Relaxed structures from a DFT study of Al(N(CH3)2)2 adsorbed on Al/Cu-terminated θ-CuAl2(101)

They can include metastable forms and reference structures, such as a clean host or a free molecule. Learned potentials proposed many of the starting structures, and made any amorphous part.

A slab (Al49C4Cu24H12N2), relaxed in rev-vdW-DF2 with the first 30 atoms held:
91
Lattice="12.0884 0 0 -3.0221 11.6434 0 0 0 25" pbc="T T F"
Al 3.979 2.763 6
Al 10.023 2.763 6
Al 0.957 6.644 6
Al 7.001 6.644 6
Al -2.065 10.525 6
Al 3.979 10.525 6
Cu 0 1.254 6.348
Cu 6.044 1.254 6.348
Cu 3.022 5.135 6.348
Cu 9.066 5.135 6.348
Cu 0 9.016 6.348
Cu 6.044 9.016 6.348
Al 0.957 3.626 6.696
Al 7.001 3.626 6.696
Al 3.979 7.507 6.696
Al 10.023 7.507 6.696
Al 0.957 11.388 6.696
Al 7.001 11.388 6.696
Al 2.065 1.235 7.896
Al 8.11 1.235 7.896
Al -0.957 5.116 7.896
Al 5.088 5.116 7.896
Al 2.065 8.997 7.896
Al 8.11 8.997 7.896
Cu 3.022 3.607 8.244
Cu 9.066 3.607 8.244
Cu 0 7.488 8.244
Cu 6.044 7.488 8.244
Cu 3.022 11.369 8.244
Cu 9.066 11.369 8.244
Al 5.062 2.067 8.602
Al 11.111 2.09 8.595
Al 2.032 5.958 8.58
Al 8.111 5.969 8.599
Al -0.954 9.84 8.606
Al 5.056 9.841 8.572
Al 6.98 3.573 9.73
Al 3.976 7.453 9.722
Al 7.025 11.327 9.731
Al 0.973 3.573 9.766
Al 10.054 7.44 9.768
Al 0.968 11.334 9.782
Cu 6.035 5.941 10.112
Cu 9.081 9.786 10.142
Cu 3.003 2.048 10.15
Cu 9.041 2.074 10.192
Cu -0.006 5.924 10.153
Cu 3 9.84 10.189
Al 7.035 0.542 10.427
Al 0.986 0.467 10.498
Al 3.95 4.419 10.491
Al 10.048 4.419 10.482
Al 7.065 8.217 10.503
Al 0.947 8.283 10.521
Al 11.105 1.984 11.603
Al 5.049 2.067 11.629
Al 5.079 9.694 11.564
Al 2.002 5.89 11.675
Al 8.042 5.891 11.726
Al -0.955 9.772 11.711
Cu 9.079 0.337 11.963
Cu 3.044 0.426 12.016
Cu 0.021 4.297 12.048
Cu 6.013 4.364 11.967
Cu 3.023 8.186 11.987
Cu 9.118 8.172 12.05
Al 8.104 3.134 12.339
Al 4.681 6.437 12.313
Al 7.771 10.281 12.314
Al 1.654 2.492 12.358
Al -1.299 6.419 12.372
Al 1.8 10.404 12.451
Al 6.984 0.735 13.162
N 2.811 11.141 14.129
N 7.741 2.286 14.167
H 4.277 9.592 14.273
H 9.649 1.352 14.371
H 4.312 0.948 14.517
H 5.908 3.333 14.472
C 3.543 10.108 14.907
C 4.858 0.151 15.043
C 8.954 1.965 14.964
C 6.834 3.097 15.017
H 9.468 2.893 15.269
H 7.315 4.049 15.298
H 2.84 9.351 15.296
H 1.097 11.059 15.403
H 4.072 10.566 15.761
H 5.374 0.578 15.919
H 8.683 1.404 15.876
H 6.586 2.55 15.942

A slab (Al49C4Cu24H12N2), relaxed in rev-vdW-DF2 with the first 30 atoms held:
91
Lattice="12.0884 0 0 -3.0221 11.6434 0 0 0 25" pbc="T T F"
Al 3.979 2.763 6
Al 10.023 2.763 6
Al 0.957 6.644 6
Al 7.001 6.644 6
Al -2.065 10.525 6
Al 3.979 10.525 6
Cu 0 1.254 6.348
Cu 6.044 1.254 6.348
Cu 3.022 5.135 6.348
Cu 9.066 5.135 6.348
Cu 0 9.016 6.348
Cu 6.044 9.016 6.348
Al 0.957 3.626 6.696
Al 7.001 3.626 6.696
Al 3.979 7.507 6.696
Al 10.023 7.507 6.696
Al 0.957 11.388 6.696
Al 7.001 11.388 6.696
Al 2.065 1.235 7.896
Al 8.11 1.235 7.896
Al -0.957 5.116 7.896
Al 5.088 5.116 7.896
Al 2.065 8.997 7.896
Al 8.11 8.997 7.896
Cu 3.022 3.607 8.244
Cu 9.066 3.607 8.244
Cu 0 7.488 8.244
Cu 6.044 7.488 8.244
Cu 3.022 11.369 8.244
Cu 9.066 11.369 8.244
Al 5.059 2.082 8.579
Al 11.125 2.095 8.577
Al 2.052 5.964 8.591
Al 8.077 5.955 8.568
Al -0.992 9.839 8.586
Al 5.086 9.844 8.607
Al 7.004 3.577 9.737
Al 10.039 7.42 9.706
Al 0.962 11.325 9.747
Al 7.011 11.372 9.748
Al 0.981 3.563 9.764
Al 3.993 7.437 9.768
Cu 3.01 2.036 10.142
Cu 9.041 2.053 10.122
Cu -0.008 5.907 10.139
Cu 3.004 9.803 10.144
Cu 6.023 5.908 10.152
Cu 9.032 9.818 10.187
Al 0.964 0.501 10.497
Al 6.983 0.514 10.477
Al 3.981 4.365 10.506
Al 10.034 4.354 10.514
Al 0.994 8.224 10.497
Al 7.001 8.208 10.505
Al 11.081 1.999 11.631
Al 8.062 5.83 11.646
Al -0.972 9.728 11.57
Al 5.025 9.771 11.619
Al 5.014 1.989 11.658
Al 2.019 5.87 11.662
Cu 9.111 8.107 11.935
Cu 3.035 0.406 12.024
Cu 9.038 0.46 11.997
Cu 0.032 4.293 12.035
Cu 6.049 4.293 12.044
Cu 3.053 8.185 12.042
Al 1.664 2.494 12.349
Al 7.657 2.491 12.317
Al -1.346 6.366 12.333
Al 7.656 10.21 12.28
Al 1.655 10.262 12.337
Al 4.668 6.372 12.351
Al 10.142 0.718 14.047
H -2.163 11.301 14.133
N 7.922 10.577 14.246
H 9.605 3.454 14.422
H -2.306 9.569 14.548
H 6.075 9.62 14.724
C 9.334 10.566 14.702
H 7.519 8.581 14.901
C 7.129 9.604 15.043
C 9.957 3.177 15.43
N 10.261 1.756 15.503
H 10.852 3.794 15.641
H -2.688 10.816 15.774
H 7.177 9.849 16.117
H 9.168 3.459 16.153
C 10.709 1.367 16.828
H 10.877 0.284 16.89
H -0.435 1.876 17.107
H 9.956 1.631 17.595

A slab (Al49C4Cu24H12N2), relaxed in rev-vdW-DF2 with the first 30 atoms held:
91
Lattice="12.0884 0 0 -3.0221 11.6434 0 0 0 25" pbc="T T F"
Al 3.979 2.763 6
Al 10.023 2.763 6
Al 0.957 6.644 6
Al 7.001 6.644 6
Al -2.065 10.525 6
Al 3.979 10.525 6
Cu 0 1.254 6.348
Cu 6.044 1.254 6.348
Cu 3.022 5.135 6.348
Cu 9.066 5.135 6.348
Cu 0 9.016 6.348
Cu 6.044 9.016 6.348
Al 0.957 3.626 6.696
Al 7.001 3.626 6.696
Al 3.979 7.507 6.696
Al 10.023 7.507 6.696
Al 0.957 11.388 6.696
Al 7.001 11.388 6.696
Al 2.065 1.235 7.896
Al 8.11 1.235 7.896
Al -0.957 5.116 7.896
Al 5.088 5.116 7.896
Al 2.065 8.997 7.896
Al 8.11 8.997 7.896
Cu 3.022 3.607 8.244
Cu 9.066 3.607 8.244
Cu 0 7.488 8.244
Cu 6.044 7.488 8.244
Cu 3.022 11.369 8.244
Cu 9.066 11.369 8.244
Al 5.066 2.083 8.586
Al 11.123 2.092 8.585
Al 2.045 5.945 8.593
Al 8.082 5.958 8.585
Al -0.987 9.847 8.591
Al 5.075 9.851 8.594
Al 7.02 3.559 9.725
Al 10.03 7.448 9.745
Al 3.95 7.453 9.723
Al 7.018 11.35 9.749
Al 0.976 3.563 9.771
Al 0.967 11.329 9.757
Cu 3.016 2.043 10.144
Cu 0.007 5.925 10.142
Cu 2.996 9.815 10.13
Cu 9.06 2.04 10.15
Cu 6.015 5.959 10.19
Cu 9.041 9.808 10.166
Al 7.016 8.295 10.421
Al 0.964 0.501 10.517
Al 6.996 0.516 10.498
Al 10.09 4.348 10.504
Al 3.981 4.414 10.544
Al 0.99 8.244 10.508
Al 8.129 5.851 11.554
Al -0.981 9.752 11.608
Al 5.006 9.793 11.627
Al 5.04 2.007 11.654
Al 11.104 2.001 11.659
Al 2.099 5.916 11.695
Cu 3.051 0.419 12.034
Cu 9.089 0.428 12.032
Cu 6.101 4.308 11.962
Cu 3.056 8.195 12.015
Cu 9.085 8.163 12.034
Cu 0.063 4.323 12.051
Al 1.696 2.527 12.342
Al 7.705 2.508 12.335
Al -1.26 6.448 12.329
Al 7.687 10.266 12.321
Al 5.175 7.005 12.365
Al 1.668 10.264 12.355
Al 7.764 8.063 14.031
N 5.984 7.245 14.225
H 6.631 5.21 14.364
H 5.133 9.18 14.568
H -1.92 9.302 14.647
H 4.945 5.489 14.883
C 5.966 5.911 14.893
H 4.067 7.822 15.004
C 5.113 8.172 15.01
N 8.586 8.288 15.624
C -2.197 8.935 15.647
H 6.294 5.983 15.94
H -1.401 8.237 15.976
H 5.461 8.239 16.053
H -2.195 9.799 16.34
H 7.207 7.419 16.978
C 8.21 7.86 16.957
H 8.917 7.107 17.359
H 8.212 8.714 17.663

A slab (Al49C4Cu24H12N2), relaxed in rev-vdW-DF2 with the first 30 atoms held:
91
Lattice="12.0884 0 0 -3.0221 11.6434 0 0 0 25" pbc="T T F"
Al 3.979 2.763 6
Al 10.023 2.763 6
Al 0.957 6.644 6
Al 7.001 6.644 6
Al -2.065 10.525 6
Al 3.979 10.525 6
Cu 0 1.254 6.348
Cu 6.044 1.254 6.348
Cu 3.022 5.135 6.348
Cu 9.066 5.135 6.348
Cu 0 9.016 6.348
Cu 6.044 9.016 6.348
Al 0.957 3.626 6.696
Al 7.001 3.626 6.696
Al 3.979 7.507 6.696
Al 10.023 7.507 6.696
Al 0.957 11.388 6.696
Al 7.001 11.388 6.696
Al 2.065 1.235 7.896
Al 8.11 1.235 7.896
Al -0.957 5.116 7.896
Al 5.088 5.116 7.896
Al 2.065 8.997 7.896
Al 8.11 8.997 7.896
Cu 3.022 3.607 8.244
Cu 9.066 3.607 8.244
Cu 0 7.488 8.244
Cu 6.044 7.488 8.244
Cu 3.022 11.369 8.244
Cu 9.066 11.369 8.244
Al 5.075 2.084 8.58
Al 11.121 2.082 8.584
Al 2.049 5.969 8.587
Al 8.102 5.96 8.607
Al -0.973 9.848 8.585
Al 5.074 9.843 8.589
Al 0.981 3.564 9.748
Al 10.036 7.471 9.747
Al 7.011 3.562 9.756
Al 3.993 7.449 9.756
Al 0.973 11.32 9.753
Al 7.009 11.328 9.755
Cu 3.023 2.03 10.139
Cu 9.053 2.044 10.146
Cu 6.038 5.92 10.144
Cu 3.012 9.795 10.14
Cu 9.04 9.801 10.129
Cu -0.032 5.93 10.155
Al 0.977 0.449 10.478
Al 7.013 0.483 10.505
Al 3.989 4.374 10.51
Al 10.035 4.379 10.536
Al 0.963 8.25 10.511
Al 7.001 8.26 10.493
Al 11.081 1.95 11.607
Al 5.046 1.99 11.64
Al 2.04 5.9 11.608
Al -1.017 9.737 11.642
Al 8.074 5.897 11.661
Al 5.037 9.749 11.664
Cu 3.049 0.396 12.027
Cu 9.081 0.414 12.035
Cu 0.067 4.254 11.99
Cu 6.071 4.308 12.033
Cu 3.041 8.187 12.05
Cu 9.069 8.198 12.003
Al 1.615 2.392 12.301
Al 7.697 2.502 12.336
Al 4.723 6.424 12.335
Al 1.68 10.281 12.325
Al 7.704 10.269 12.341
Al -1.348 6.451 12.381
Al 0.712 5.208 14.047
H 3.206 3.893 14.313
N -0.778 6.429 14.343
H 0.411 8.193 14.351
H 9.952 4.828 14.728
H -1.315 8.459 14.733
C -0.461 7.775 14.877
H 9.288 6.457 15.043
C 10.192 5.83 15.12
C 3.051 4.259 15.342
N 1.777 4.947 15.467
H 3.9 4.931 15.579
H 3.11 3.386 16.021
H -0.23 7.723 15.954
H 10.464 5.736 16.185
C 1.564 5.441 16.815
H 0.578 5.914 16.916
H 2.331 6.188 17.103
H 1.616 4.617 17.553
